DFT results

α-quartz silicon dioxide, fluorine at an interstitial site (F_{i}), charge -1, C1 symmetry; RPBE at r2SCAN's lattice; bond length r(F–Si) in the defect centre: 1.725 Å